Simulation summary

gaseous Ru(CO)4(PMe3)⁻ (doublet, anion of: tetracarbonyl(trimethylphosphine)ruthenium) was studied in ωB97X-D3(BJ) (remark: the ion is at best metastable), where its Hirshfeld partial charge on ruthenium equals 0.09 e, its min. signed Hirshfeld charge on one CO ligand equals -0.39 e, its max. signed Hirshfeld charge on one CO ligand equals -0.22 e, its Hirshfeld charge on the trimethylphosphine ligand equals 0.03 e, its net Hirshfeld spin population at the Ru site equals 0.19 and its lowest spin population on any one carbonyl ligand from Hirshfeld analysis equals 0.03.
gaseous RuEt(CO)2 (name: dicarbonyl(ethyl)ruthenium) was studied in ωB97X-D3(BJ), where its Hirshfeld partial charge on ruthenium equals 0.31 e, its Hirshfeld charge of the ethyl ligand equals -0.11 e, its min. signed Hirshfeld charge on one CO ligand equals -0.12 e, its max. signed Hirshfeld charge on one CO ligand equals -0.09 e, its net Hirshfeld spin population at the Ru site equals 0.98 and its Hirshfeld spin pop. on Et equals 0.02.
gaseous RuH(PF3)4⁻ (singlet, anion of: hydridotetrakis(trifluorophosphine)ruthenium) was studied in ωB97X-D3(BJ), where its Hirshfeld partial charge on ruthenium equals -0.13 e, its Hirshfeld partial charge on hydrogen equals -0.08 e, its least positive Hirshfeld charge on one trifluorophosphine ligand equals -0.21 e and its most positive Hirshfeld charge on one trifluorophosphine ligand equals -0.15 e.
Within ωB97X-D3(BJ), gaseous Ru(NMe2) (name: (dimethylamido)ruthenium) is found to have a Hirshfeld partial charge on ruthenium of 0.20 e, a dimethylamido ligand charge (Hirshfeld) of -0.20 e, a net Hirshfeld spin population at the Ru site of 2.71 and a NMe2 Hirshfeld spin population of 0.29.
Within ωB97X-D3(BJ), gaseous RuCl3 (name: ruthenium trichloride) is found to have a Hirshfeld partial charge on ruthenium of 0.49 e, a minimum Hirshfeld charge on a single Cl atom of -0.19 e, a most positive Hirshfeld charge on a single Cl atom of -0.12 e, a net Hirshfeld spin population at the Ru site of 2.32 and a Hirshfeld spin population on each Cl atom of 0.23.
gaseous RuF3(NH2)⁺ (doublet, cation of: amidotrifluororuthenium) was studied in ωB97X-D3(BJ), where its Hirshfeld partial charge on ruthenium equals 1.09 e, its minimum Hirshfeld charge on a single F atom equals -0.13 e, its most positive Hirshfeld charge on a single F atom equals -0.12 e, its q_Hirshfeld(NH2 ligand) equals 0.29 e, its net Hirshfeld spin population at the Ru site equals 0.68 and its min. Hirshfeld spin on one F atom equals 0.09.
gaseous RuBr(CO)3 (name: bromotricarbonylruthenium) was studied in ωB97X-D3(BJ), where its Hirshfeld partial charge on ruthenium equals 0.30 e, its Hirshfeld partial charge on bromine equals -0.32 e, its min. signed Hirshfeld charge on one CO ligand equals -0.07 e, its max. signed Hirshfeld charge on one CO ligand equals 0.04 e, its net Hirshfeld spin population at the Ru site equals 0.98 and its net Hirshfeld spin population at the Br site equals 0.00.
Within ωB97X-D3(BJ), gaseous RuI2(CO)2⁻ (doublet, anion of: dicarbonyldiiodoruthenium) is found to have a Hirshfeld partial charge on ruthenium of 0.19 e, a Hirshfeld (stockholder) charge of each I atom of -0.43 e, a net charge on each carbonyl ligand from Hirshfeld population analysis of -0.17 e, a net Hirshfeld spin population at the Ru site of 0.99, a Hirshfeld spin population on each I atom of 0.00 and a Hirshfeld spin density on each carbonyl ligand of 0.00.
gaseous Ru(CO)5⁻ (doublet, anion of: pentacarbonylruthenium) was studied in ωB97X-D3(BJ), where its Hirshfeld partial charge on ruthenium equals 0.13 e, its min. signed Hirshfeld charge on one CO ligand equals -0.33 e, its max. signed Hirshfeld charge on one CO ligand equals -0.18 e, its net Hirshfeld spin population at the Ru site equals 0.24, its lowest spin population on any one carbonyl ligand from Hirshfeld analysis equals 0.03 and its highest Hirshfeld spin population among the CO ligands equals 0.60.
Within ωB97X-D3(BJ), gaseous RuCp (name: (cyclopentadienyl)ruthenium) is found to have a Hirshfeld partial charge on ruthenium of 0.29 e, a Hirshfeld charge on the Cp ligand of -0.29 e, a net Hirshfeld spin population at the Ru site of 0.86 and a Hirshfeld ρ_spin(Cp) of 0.14.
gaseous RuBr4⁻ (quartet, anion of: ruthenium tetrabromide) was studied in ωB97X-D3(BJ) (remark: a ground state's spin is unsure), where its Hirshfeld partial charge on ruthenium equals 0.30 e, its Hirshfeld (stockholder) charge of each Br atom equals -0.33 e, its net Hirshfeld spin population at the Ru site equals 2.43 and its Hirshfeld spin population on each Br atom equals 0.14.
gaseous RuClBr3⁻ (quartet, anion of: tribromochlororuthenium) was studied in ωB97X-D3(BJ) (remark: a ground state's spin is unsure), where its Hirshfeld partial charge on ruthenium equals 0.32 e, its Hirshfeld partial charge on chlorine equals -0.33 e, its Hirshfeld (stockholder) charge of each Br atom equals -0.33 e, its net Hirshfeld spin population at the Ru site equals 2.44, its net Hirshfeld spin population at the Cl site equals 0.15 and its Hirshfeld spin population on each Br atom equals 0.14.
gaseous Ru(EtCp)⁻ (triplet, anion of: (ethylcyclopentadienyl)ruthenium) was studied in ωB97X-D3(BJ) (remark: a ground state's spin is unsure), where its Hirshfeld partial charge on ruthenium equals -0.36 e, its Hirshfeld group charge of the ethyl-substituted Cp ligand equals -0.64 e, its net Hirshfeld spin population at the Ru site equals 1.75 and its Hirshfeld spin population on the ethylcyclopentadienyl ligand equals 0.25.
gaseous Ru(acac)2(CO)⁻ (doublet, anion of: bis(acetylacetonato)(carbonyl)ruthenium) was studied in ωB97X-D3(BJ), where its Hirshfeld partial charge on ruthenium equals 0.30 e, its least positive Hirshfeld charge on one acetylacetonato ligand equals -0.52 e, its most positive Hirshfeld charge on one acetylacetonato ligand equals -0.47 e, its q_Hirshfeld(CO) equals -0.32 e, its net Hirshfeld spin population at the Ru site equals 0.89 and its lowest Hirshfeld spin population on one acetylacetonato ligand equals 0.03.
Within ωB97X-D3(BJ), gaseous Ru(PF3)2⁺ (doublet, cation of: bis(trifluorophosphine)ruthenium) is found to have a Hirshfeld partial charge on ruthenium of 0.48 e, a Hirshfeld charge on each trifluorophosphine ligand of 0.26 e, a net Hirshfeld spin population at the Ru site of 0.98 and a Hirshfeld spin population on each trifluorophosphine ligand of 0.01.
Within ωB97X-D3(BJ), gaseous RuCp(allyl)(CO)⁺ (doublet, cation of: (allyl)(carbonyl)(cyclopentadienyl)ruthenium) is found to have a Hirshfeld partial charge on ruthenium of 0.46 e, a Hirshfeld charge on the Cp ligand of 0.29 e, a Hirshfeld charge of the allyl group of 0.17 e, a q_Hirshfeld(CO) of 0.08 e, a net Hirshfeld spin population at the Ru site of 0.70 and a Hirshfeld ρ_spin(Cp) of 0.13.